Calculated properties

When MnCrBaAs2 (Cccm) is calculated with r²SCAN, the calculated bandgap is 0.00 eV.
We ran r2SCAN+rVV10 on Mn2PtAl2 (Cmmm) and found that its calculated bandgap is 0.00 eV.
When gamma-FeO(OH) (Cmc21) is calculated with HSE06, the calculated bandgap is 3.39 eV.
We ran HSE06 on FeK2IO6 (Fm-3m) and found that its calculated bandgap is 2.42 eV.
When KCaO3H3 (R3c) is calculated with r2SCAN+rVV10, the calculated bandgap is 4.08 eV.
We ran HSE06 on Be2(BO3)F (R-3c) and found that its calculated bandgap is 8.16 eV.
When Be2YF7 (Imma) is calculated with PBE, the calculated bandgap is 7.63 eV.
When Hf2CO2 (R-3m) is calculated with HSE06, the calculated bandgap is 1.68 eV.